Calculated properties

Calculations on the reaction Ru(cymene)(chd) → Ru(chd)* + cymene* (Ru(cymene)(chd) = (1,3-cyclohexadiene)(p-cymene)ruthenium) at a full inhibitor layer of aniline (bound by aniline → C6H6N* + ½ H2; 4.5 per nm²), less one molecule per cell, on clean TiN(100) surface (1.78 nm² supercell, gas pressure 10 Pa) with transition-state theory on r2SCAN+rVV10 (remark: not checked against measurements; from a constrained structure, not a true saddle; its electronic state is in doubt; the inhibitors move aside, over an unknown barrier; with estimated vibrations) yield a log10 A (s⁻¹), reaction from the adsorbed state, 250 °C of 12.6 and a log10 of the surface reaction rate constant relative to the adsorbed state, k in s⁻¹, T = 250 °C of -38.9.
Calculations on the reaction C4H9S* + H2 → Et2S + H* at a full inhibitor layer of diethyl sulfide (bound by Et2S → C4H9S* + ½ H2; 2.7 per nm²) on clean copper (111) surface (1.48 nm² supercell, gas pressure 10 Pa) with transition-state theory on optB88-vdW//r2SCAN+rVV10 (remark: r2SCAN+rVV10 missed its lab check on layers' densities and losses; other bonds change too) yield an Arrhenius activation energy for desorption of the gaseous product at 250 °C of 0.81 eV and a lg(k_des/s⁻¹) for gaseous product desorption, T = 250 °C of 9.9.
Calculations on the reaction [C7H5O2]* + HfCl4 → Cl* + [C7H5O2]HfCl3* at a full inhibitor layer of benzoic acid (bound by PhCOOH + OH* → C7H5O2* + H2O; 5.0 per nm²), less one molecule per cell, on a-HfO2 with an OH site density of 6.7 sites/nm² (1.19 nm² periodic slab model) with r2SCAN+rVV10 (remark: an unconfirmed saddle; one patch of a glass that a learned potential made) yield a Bader charge of the reacting O atom at the transition state of -1.26 e and a Bader charge of the reacting Cl atom at the transition state of -0.68 e.
With transition-state theory on optB88-vdW//r2SCAN+rVV10, we obtain for the reaction Mo(CO)6 → Mo(CO)5* + CO at a full inhibitor layer of octylphosphonic acid (bound by OctPO3H2 + OH* → PC8H18O3* + H2O; 4.1 per nm²) on a-SiO2 with an OH site density of 4.1 sites/nm² (1.45 nm² supercell, gas pressure 10 Pa) (remark: not checked against measurements; from a constrained structure, not a true saddle; one patch of a glass that a learned potential made; the final products' energy is unknown; the slab has a lower form; with estimated vibrations) a common logarithm of the net per-site reaction rate in s⁻¹ at 150 °C, competition from other reactions ignored of -67.5, a common logarithm of the net per-site reaction rate in s⁻¹ at 250 °C, competition from other reactions ignored of -54.7 and a common logarithm of the net per-site reaction rate in s⁻¹ at 350 °C, competition from other reactions ignored of -46.0.
With r2SCAN+rVV10, we obtain for the reaction [C3H4F3S]* + MoO2Cl2 → Cl* + [C3H4F3S]MoO2Cl* at a full inhibitor layer of CF3C2H4SH (bound by CF3C2H4SH → C3H4SF3* + ½ H2; 5.9 per nm²), less one molecule per cell, on clean molybdenum (110) surface (1.54 nm² periodic slab model) (remark: not checked against measurements; from a constrained structure, not a true saddle; the reference layer relaxed to a lower form; the top may be a constrained point on the way into the layer) a transition-state level, with the zero of energy at the separated reactants of 0.47 eV.
With transition-state theory on optB88-vdW//r2SCAN+rVV10, we obtain for the reaction [C6H5O3P]H* + Hf(NMe2)4 → [C6H5O3P]Hf(NMe2)3* + HNMe2 (Hf(NMe2)4 = tetrakis(dimethylamido)hafnium) at a full inhibitor layer of phenylphosphonic acid (bound by PhPO3H2 → PC6H6O3* + ½ H2; 2.0 per nm²) on clean tungsten (110) surface (1.48 nm² supercell, gas pressure 10 Pa) (remark: not checked against measurements; an upper limit; with estimated vibrations) a log10 of the reaction probability per impingement at T = 250 °C of 0.0.
Calculations on the reaction Ru(acac)3 → C15H20O6Ru* + H* (by C-H scission, on the surface's metal atoms; Ru(acac)3 = tris(acetylacetonato)ruthenium) on distorted cubic TaN(100), bare (1.54 nm² periodic slab model) with r2SCAN+rVV10 (remark: this method missed its lab check on barriers; a structure isn't fully relaxed; crowded by its periodic images; the ideal slab's distortion is peculiar to this cell) yield a transition-state level, with the zero of energy at the separated reactants of -6.19 eV.
Calculations on the reaction Hf(NMe2)4 → Hf(NMe2)3* + NMe2* (Hf(NMe2)4 = tetrakis(dimethylamido)hafnium) at a full inhibitor layer of ethanol (bound by EtOH → C2H5O* + H*; 5.1 per nm²) on bare C54 TiSi2(001) surface (1.57 nm² supercell, gas pressure 10 Pa) with transition-state theory on optB88-vdW//r2SCAN+rVV10 (remark: not checked against measurements; from a constrained structure, not a true saddle; the final products' energy is unknown; the inhibitors move aside, over an unknown barrier; the slab has a lower form; with estimated vibrations) yield a common logarithm of the net per-site reaction rate in s⁻¹ at 150 °C, competition from other reactions ignored of -31.3, a common logarithm of the net per-site reaction rate in s⁻¹ at 250 °C, competition from other reactions ignored of -26.7 and a common logarithm of the net per-site reaction rate in s⁻¹ at 350 °C, competition from other reactions ignored of -23.6.
Calculations on methoxo(methyl)bis(methylcyclopentadienyl)hafnium adsorbed on amorphous Al2O3 with 7.2 F per nm² (2.22 nm² cell) with transition-state theory on ωB97M-V//r2SCAN+rVV10 (remark: not checked against measurements; one patch of a glass that a learned potential made; the slab has a lower form) yield an Arrhenius parameter E_a of molecular desorption at 250 °C of 2.23 eV, a base-10 logarithm of the rate constant for desorption of the intact molecule in s⁻¹ at 150 °C of -5.9, a base-10 logarithm of the rate constant for desorption of the intact molecule in s⁻¹ at 250 °C of -0.8, a base-10 logarithm of the rate constant for desorption of the intact molecule in s⁻¹ at 350 °C of 2.6 and a base-10 logarithm of the rate constant for desorption of the intact molecule in s⁻¹ at 450 °C of 5.1.
With rev-vdW-DF2//r2SCAN+rVV10, we obtain for the reaction Ru(tmm)(CO)3 → Ru(tmm)(CO)2* + CO* (Ru(tmm)(CO)3 = tricarbonyl(trimethylenemethane)ruthenium) at a full inhibitor layer of 1-octanethiol (bound by OctSH → C8H17S* + ½ H2; 5.7 per nm²) on clean ruthenium (0001) surface (1.57 nm² periodic slab model) (remark: not checked against measurements; the inhibitors move aside, over an unknown barrier) an E(adsorbed products) − E(separated reactants) of 2.10 eV.
Calculations on the reaction O-H* + Hf(MeCp)2Me(OMe) → O-Hf(MeCp)2(OMe)* + CH4 (Hf(MeCp)2Me(OMe) = methoxo(methyl)bis(methylcyclopentadienyl)hafnium) on OH-functionalized 4H-SiC(0001) with one group on each top-layer Si atom (0.98 nm² periodic slab model) with optB88-vdW//r2SCAN+rVV10 (remark: r2SCAN+rVV10 missed its lab check on barriers; on the hexagonally stacked one of this polytype's two terraces; the saddle may be that of another motion) yield an activation barrier relative to the adsorbed state of 1.10 eV and a transition-state level, with the zero of energy at the separated reactants of 0.07 eV.